First-principles data

Compound; Space group; Case; Theory; Remark; Result
WSi2; I4/mmm, No. 139; W randomly substituted for Si, c = 12.2/100 per lattice site, or 18% relative to Si sites only; LDA on PBEsol geometries; a cell changed shape, which a film might not allow; N(E_F) 0.34 states/(eV atom)
V_O near the a-SiO2/a-InGaZnO4 interface, model 2; -; 1.3 Å into the amorphous InGaZnO4 from interface 2, total charge +1, reaction: H in the O vacancy → the vacancy + H on a nearby anion; hybrid DFT (HSE06); "one path at one site in one model; not checked against measurements"; barrier for the forward reaction 0.98 eV
amorphous In-Ga-Zn oxide (In:Ga:Zn = 2:1:1); -; "O atom (bonded to 2 In, 1 Ga and 1 Zn; 2.86 Å from the defect) at interstitial H (charge +1; as a hydroxyl; nearest metals Ga at 2.4 Å, In at 2.5 Å, Zn at 2.6 Å, In at 2.6 Å and Zn at 3.0 Å)"; DFT (r2SCAN); "such values missed their lab check; a learned potential made the glass"; "C_Q(¹⁷O) 2.22 MHz; η (EFG) 0.58"
P21/c Hf0.75Zr0.25O2 with 12.5% of the cations replaced by Al, charge-balanced by O vacancies at 3.12% site concentration; -; fully relaxed Hf21Zr7Al4O62 supercell, one special quasi-random structure; r2SCAN+rVV10; -; "Bader charge of Al (average) 2.59 e; Bader charge of Hf (average) 2.72 e; Bader charge of Zr (average) 2.68 e; Bader charge of O (average) -1.39 e"
Rh/TiC/Rh sandwich with fcc (111) metal and a 4-plane B1 TiC(001) interlayer; -; layers given from bottom to top, coincidence supercell of 15:10:15 surface cells, strain ≤ 1.4%, close-packed directions rotated by 4° then 4° from one crystal to the next, leads in twin orientation; RPBE; "the same calculation in r2SCAN missed its lab check; an idealized interface"; W_adh (TiC/upper Rh) 2.32 J/m2
MoP; P-6m2; free-standing 3.98 nm thick (0001) film, 25 atomic layers, both faces Mo-terminated; RPBE on rescaled r2SCAN geometries; -; N(E_F) 0.497 states/(eV atom)
yttrium–bismuth neutral-atom pair in isolation; -; classical trajectories on the repulsive branch of the lowest potential curve found, at the stated c.m. energy; scalar-relativistic ωB97M-V; not checked against measurements; "transport cross-section σ_tr at E = 100 eV 5.98 Å²; transport cross-section σ_tr at E = 300 eV 3.73 Å²; transport cross-section σ_tr at E = 1000 eV 2.09 Å²; transport cross-section σ_tr at E = 3000 eV 1.14 Å²"
anatase-type TiO2 with Ti-site co-doping by 1 Y and 1 P per 8 formula units; -; lowest-energy configuration found, relaxed to zero stress, space group Cm; HSE06 on r2SCAN+rVV10 geometries; "not checked against measurements; the anatase cell is partly reconstructed"; theoretical VBM–CBM gap 3.8 eV
ZrO2 in the tetragonal P42/nmc phase with 6.25% cerium substitution on the cation sublattice; -; in-plane lattice fixed to the polar phase's (111) plane at -2% biaxial strain, most stable orientation of this phase, one Zr30Ce2O64 special quasirandom structure; HSE06 on r2SCAN+rVV10 geometries; not checked against measurements; "E_HOMO − E_HOMO(polar Pca2_1 film), anion-aligned -0.17 eV; lowest unoccupied level relative to that of the polar Pca21 film, aligned at the anions 0.04 eV"
gaseous Ti(N(CH3)2)2CpCl; -; -; ωB97X-D3(BJ); -; dipole moment 3.66 D
L12 Ni3Ge; -; relaxed using the r2SCAN functional; PBEsol + Boltzmann transport with a constant mean free path; not checked against measurements; "transverse orbital magnetoresistance ratio averaged over three axes for field times mean free path of 100 T nm 0.85 %; transverse orbital magnetoresistance ratio averaged over three axes for field times mean free path of 1000 T nm 35 %; orbital Δρ/ρ (B ∥ I, three-axis average, Bℓ = 100 T nm) 0.12 %; orbital Δρ/ρ (B ∥ I, three-axis average, Bℓ = 1000 T nm) 2.3 %"
amorphous SiO2 with 4.1 OH per nm²; -; "reaction O-H* + Mo(C6H6)2 → O-Mo(C6H6)(C6H6·H)* at a full inhibitor layer of bis(dimethylamino)dimethylsilane (bound by SiMe2(NMe2)2 + H* → SiC4H12N* + C2H7N; 2.1 per nm²), 1.45 nm² cell"; HSE06-D3(BJ)//r2SCAN+rVV10; "not checked against measurements; one patch of a glass that a learned potential made; the slab has a lower form"; activation barrier from the adsorbed state 2.68 eV
clean ruthenium (0001) surface; -; "tricarbonyl(trimethylenemethane)ruthenium adsorbed on a full inhibitor layer of methanesulfonic acid (bound by MeSO3H → CH3SO3* + ½ H2; 5.7 per nm²), less one molecule per cell,, supercell area of 1.57 nm²"; transition-state theory on r2SCAN+rVV10; "not checked against measurements; with estimated vibrations"; "activation energy for molecular desorption from the Arrhenius equation at 250 °C 0.55 eV; log10 of the prefactor of molecular desorption in s⁻¹ at 250 °C 17.6; log10 of the molecular desorption rate constant in s⁻¹ at 150 °C 11.0; log10 of the molecular desorption rate constant in s⁻¹ at 250 °C 12.3"
the reaction Rh(CH3CH(CH2)CH3)(CO)2* + H* → Rh(CO)2* + CH3CH(CH3)CH3* on Al/Rh-terminated RhAl(110); -; -; RPBE//rev-vdW-DF2; -; E_act vs. separately adsorbed reactants 0.47 eV
monoclinic HfO2; -; N replacing O next to N replacing O, charge +2, spin 1, on the O site with 3 Hf at a mean 2.08 Å and the O site with 3 Hf at a mean 2.08 Å, about C1 symmetry, nucleus: O with 4 Hf at 2.15 to 2.25 Å, 2.84 Å from the atom with the most spin; DD-PBE0 on HSE06 geometries; -; "Fermi contact hyperfine coupling a_iso of ¹⁷O -2.18 MHz; anisotropic ¹⁷O hyperfine coupling constant b (A∥ = a + 2b) -1.78 MHz; spin-up minus spin-down electron count in the atom's Voronoi cell 0.023 electrons"
H-covered Si0.5Ge0.5(001)-2×1; -; reaction H* + H* → H2(g) (recombinative desorption) at the two atoms of one dimer (Si-H and Si-H), 2.46 nm² cell; ωB97M-V//r2SCAN+rVV10; "r2SCAN+rVV10 missed its lab check on barriers; one random arrangement of the alloy"; "activation energy E_a 2.91 eV; reverse barrier from the adsorbed products 0.64 eV"
InEt3 adsorbed on bare wurtzite ZnO(10-10); -; coverage 0.75 per nm², intact; r2SCAN+rVV10; "partly dissociated, with a bond stretched by over 18%; at best metastable, as a reacted form is lower in r2SCAN+rVV10"; "distortion energy of the surface on adsorption 0.76 eV; deformation energy of the adsorbate 1.50 eV; E_int between the deformed adsorbate and surface -4.57 eV; nonlocal vdW term of the adsorption energy -0.67 eV"
Si in place of one N atom 0.8 Å below the N-terminated ε-TaN(10-11) surface; -; Si relaxes off the site; rev-vdW-DF2; this method missed its lab check on pure metals; "substitution energy (Si taken from solid Si, N returned to gaseous NH3 minus 3/2 H2) 1.53 eV; energy of the impurity at this site relative to the same kind of site 4.8 Å deep (negative means more stable here) -4.23 eV"
CH3(ads) on Ti5Si3(0001), mixed Si–Ti termination; -; A = 1.44 nm²; optB88-vdW//rev-vdW-DF2; "not checked against measurements; the surface itself rearranges; at best metastable in rev-vdW-DF2; its magnetic state may differ from rev-vdW-DF2's; the program warned about an electronic state"; average E_ads at 12.5 adsorbates/nm², negative for exothermic adsorption -1.38 eV
HfO2 in the tetragonal P42/nmc phase with 6.25% tellurium substitution on the cation sublattice; -; fully relaxed Hf30Te2O64 supercell, one special quasi-random structure; r2SCAN+rVV10; the tetragonal cell is distorted, and is tetragonal only on average; "average dynamical charge of Te, Born (transverse) 5.28 e; average dynamical charge of Hf, Born (transverse) 5.25 e; average dynamical charge of O, Born (transverse) -2.63 e"
clean (010)-oriented NiSi surface (Pnma convention, b shorter than a and c); -; "C atom (bonded to 3 H and N; one of 2 alike) of intact adsorbed HNMe2, coverage 0.89 × 10¹⁴ cm⁻²"; r2SCAN+rVV10; "the thin slab distorts; the surface is metastable, as it has a lower form"; "r(C-H) 1.09 angstrom; r(C-N) 1.48 angstrom; height above the topmost non-hydrogen atom of the adsorbate-free surface 2.5 angstrom"
W substituting for Mo at the (112)[1-10] symmetric tilt grain boundary in C11b MoSi2; -; 4.89 solute atoms per nm²; PBEsol + Landauer transport; "the same calculation in r2SCAN missed its lab check on pure metals' clean boundaries; the solute hardly binds there; the solute's site lies off the boundary plane; may not be converged; sensitive to the cell, as the crystal has few channels"; "solute contribution to the specific grain boundary resistance -0.1 fΩ m²; resistance-area product 13.7 fΩ m²; 1 − T̄ (T̄ = mean electron transmission probability) 66.4 %; area-normalized Landauer conductance 0.04861 ×10¹⁵ S/m²"
bare Cu(111) substrate; -; ordered monolayer of the amine C18H39N (R-NH2 → RNH2*, R = octadecyl); rev-vdW-DF2; "not checked against measurements; a small difference, which magnifies errors"; "ΔE per added molecule (3.64 → 4.55 molecules/nm², ΔE < 0 favorable) -1.9 eV; ΔE per added molecule (4.55 → 5.21 molecules/nm², ΔE < 0 favorable) -1.5 eV"
Pb2ZrTiO6; R3m, No. 160; Sn replacing Pb, site 3a, first coordination shell 9 × O, average site–O distance 2.77 Å; hybrid DFT (HSE06); -; "most positive stable charge 2 e; minimum stable charge state 0.00 e"
atomic F adsorbed on fluorinated β-Ga2O3(010), with 2.9 terminal F and 8.7 bridging F per nm²; -; coverage 0.73 per nm²; r2SCAN+rVV10; "the surface is metastable, as it has a lower form; a bond of the surface opens"; "distortion energy of the surface on adsorption 3.17 eV; E_int between the deformed adsorbate and surface -4.83 eV; nonlocal vdW term of the adsorption energy -0.07 eV; change in zero-point energy upon adsorption 0.06 eV; ω_max of the adsorbate (harmonic) 490 cm⁻¹"
gaseous Ta(NtBu)Cl; -; name: (tert-butylimido)chlorotantalum; B2GP-PLYP-D3(BJ)//ωB97X-D3(BJ); -; electronic energy of the triplet state with respect to the singlet state 0.12 eV
clean Ge(001)-2×1; -; reaction AsH3(g) → AsH2* + H* (dissociative adsorption) at neighbouring atoms of two dimers in one row (bare Ge and bare Ge), 2.56 nm² cell; transition-state theory on rev-vdW-DF2//r2SCAN+rVV10; r2SCAN+rVV10 missed its lab check on barriers; "log10(rate/s⁻¹) per free site from the gas at 1 Torr, 300 °C 3.4; log10(rate/s⁻¹) per free site from the gas at 1 Torr, 400 °C 3.2; log10(rate/s⁻¹) per free site from the gas at 1 Torr, 500 °C 3.1; lg(k/s⁻¹), adsorbed state → TS, at 300 °C 9.0; lg(k/s⁻¹), adsorbed state → TS, at 400 °C 9.5; lg(k/s⁻¹), adsorbed state → TS, at 500 °C 9.9"
zinc-blende GaAs; F-43m; vacancy on As's site, charge +3, no free-carrier scattering; HSE06 (partly with r2SCAN force constants) + T-matrix and Boltzmann transport; "the same calculation in r2SCAN missed its lab check on dopants that give free carriers; the defect's scattering is probably a little low; a lower structure may have been missed; this charge state may not be the stable one"; "300 K lattice thermal conductivity at a defect density of 1E17 cm-3 46.0 W/m·K; lattice thermal conductivity κ_L (300 K, 1e18 defects/cm³) 44.7 W/m·K; κ_ph (T = 300 K, n_def = 1 × 10¹⁹ cm⁻³) 35.8 W/m·K; lattice thermal conductivity κ_L (300 K, 1e20 defects/cm³) 16.8 W/m·K; lattice thermal conductivity κ_L (300 K, 1e21 defects/cm³) 5.48 W/m·K"
the reaction MoN(CO)* → MoN* + CO* on Mo(110); -; -; r2SCAN+rVV10//rev-vdW-DF2; this method puts whole depositions too far uphill; reaction energy with each species adsorbed separately 0.63 eV
O vacancy in Mo(110)/m-HfO2(010)/Mo(110) with Δn_O = +5.6 nm⁻²; -; 7.3 angstrom from the electrode's outer atomic plane at interface no. 1, inside monoclinic HfO2, bonding partners 3 Hf, 9.4×10¹³ per square centimetre; hybrid DFT (HSE06); "one site in one model; not checked against measurements"; "E_f at the electrode's E_F (O2 molecule reference) 6.52 eV; O scavenging energy with the electrode interior taking up this site's O interstitially (negative = energy gain) 6.01 eV; segregation energy of this site's O to the nearer interface (negative = segregation favored) 2.83 eV"
neon–xenon neutral-atom pair in isolation; -; lowest-energy state found, with respect to the isolated atoms; scalar-relativistic PBE0; the same calculation in r2SCAN missed its lab check on noble gases' repulsion below 80 eV; "two-body interaction energy at 3 Å separation 0.084 eV; two-body interaction energy at 3.25 Å separation 0.026 eV"
AlN; P63mc, No. 186; manganese on an aluminum site at an I1-type (0001) stacking fault, in the q = -1 charge state; DFT (r2SCAN); -; "Q_Bader(Mn), site nearest the fault plane 1.28 e; nearest-neighbour distance of Mn at the site closest to the fault plane 2.052 angstrom; Bader charge of Mn far from the fault 1.29 e; Mn nearest-neighbour distance far from the fault plane 2.053 angstrom"